PET-OMat-S (machine-learned potential) predicts that hexagonal PbAu (space group #194) has an elastic constant C11 of 62.86 GPa, an elastic constant C12 of 68.44 GPa, an elastic constant C13 of 60.58 GPa, an elastic constant C33 of 69.17 GPa and an elastic constant C44 of 15.79 GPa.